DFT results

PBEsol run on GdAl2GaO6 (space group Cm, monoclinic) finished: mean Ga–neighbor distance (6 nearest neighbors) = 2.053 angstrom, mean Gd–neighbor distance (6 nearest neighbors) = 2.258 angstrom
PBE run on ordered In0.5Ga0.5P3O9 (space group P1, triclinic) finished: mean Ga–neighbor distance (6 nearest neighbors) = 1.984 angstrom
LDA run on Y3In3Ga2N8 (space group Cm, monoclinic) finished: mean Ga–neighbor distance (6 nearest neighbors) = 2.227 angstrom
PBE run on Sc2In2AlGaN6 (space group Pm, monoclinic) finished: mean Ga–neighbor distance (6 nearest neighbors) = 2.192 angstrom, mean Al–neighbor distance (6 nearest neighbors) = 2.148 angstrom